First-principles data

Compound & Symmetry & Case & Functional & Remark & Mean electron effective mass [electron masses] \\
\hline
Al2O6ScY & P-3m1, trigonal & (11-20) in-plane biaxial strain of +1.6%, no out-of-plane cell relaxation & DFT-LDA & - & 0.42 \\
HfS6Sn2 & P-3m1, trigonal & biaxially strained by -1% in the (0001) plane & PBE+D3(BJ) & - & 0.50 \\
GeHfMg2O6 & R3, rhombohedral & - & DFT (PBE) & - & 0.45 \\
Mo2S5Te3W2 & Cm, monoclinic & biaxially strained by +1.5% in the (010) plane & PBE+D3(BJ) & doubtful & 0.68 \\
LaNO2Ti & Pmma, orthorhombic & pressurized to 5 GPa & DFT-LDA & - & 0.46 \\
In2SSe & P-6m2, hexagonal & - & DFT-LDA & - & 0.08 \\
2H-MoTe2 & P63/mmc, hexagonal & biaxially strained by -0.75% in the (0001) plane & GLLB-SC & - & 0.46 \\
MgO3Zn2 & P63mc, hexagonal & pressurized to 3 GPa & r2SCAN meta-GGA & - & 0.26 \\
AuBr & P42/ncm & -1.2% biaxial strain in the (001) plane & DFT-LDA & - & 0.62 \\
NbSe5Ta & Cm, monoclinic & - & DFT-LDA & doubtful & 0.84 \\
rhombohedral FeLaO3 & - & - & DFT (PBEsol) & doubtful & 1.29 \\
AlGaO3 & R3c, rhombohedral & ε = +1% along [0001], all other strain components zero & DFT-LDA & - & 0.35 \\
tetragonal BiBrO & - & - & PBE+D3(BJ) & - & 0.40 \\
CdCsKSe2 & P-4m2, tetragonal & - & DFT (PBEsol) & - & 0.27 \\
BGaO2S & Ima2, orthorhombic & applied [010]–[001] shear of +1.2% & r2SCAN meta-GGA & - & 0.37 \\
BeF4Pb & Pnma, orthorhombic & - & rev-vdW-DF2 & - & 0.80 \\
antifluorite Na2Se & - & biaxially strained by -1% in the (110) plane & PBEsol+SOC & - & 0.23 \\
HNaO & R3m, rhombohedral & applied [0001]–[11-20] shear of +1.5% & DFT (PBEsol) & - & 0.43 \\
CuAu-ordered AsGa2P & P-4m2, tetragonal & - & WC & - & 0.07 \\
Au2Br5ClCs2 & Fmm2, orthorhombic & - & PBE+D3(BJ) & - & 0.26 \\
LiNbCl6 & R-3 & -1.6% uniaxial strain along [0001] & vdW-DF & - & 1.87 \\
tetragonal chalcocite (Cu2S) & - & -1% axial strain in the [110] direction & r2SCAN meta-GGA & - & 0.28 \\
PbCd5S2Se4 & Cm & - & DFT-LDA & - & 0.18 \\
Al2BaHfO6 & P4/mmm, tetragonal & - & DFT (PBEsol) & - & 0.53 \\